DFT (LDA) run on MoO2(110) (Fm-3m), film thickness 8.7 Å (remark: doubtful) finished: electron work function = 4.19 eV; vs lab value: MoO2 (P21/c): work function = 5.9 eV (photoemission spectroscopy)
DFT-PBEsol run on MnRhCoSi(110) (F-43m), film thickness 6.1 Å finished: electron work function = 4.78 eV
DFT (r2SCAN) run on Mg2Ir2Al (Immm), (100) surface, 7.8 Å film finished: electron work function = 4.28 eV
GAM run on Ca2Ag(10-10) (P-62m), film thickness 14.1 Å finished: electron work function = 2.68 eV
BEEF-vdW run on NiSb2(001) (Pa-3), film thickness 9.3 Å finished: electron work function = 4.40 eV
DFT-PBEsol run on Hf3NbAl2(10-10) (P-3m1), film thickness 8.3 Å finished: electron work function = 3.89 eV
hybrid DFT (HSE06) run on Mg4In4Sn (I4/mmm), (001) surface, 8.8 Å film finished: electron work function = 3.91 eV
DFT-PBEsol run on Ca5Ag(101) (P4/mmm), film thickness 11.0 Å finished: electron work function = 2.77 eV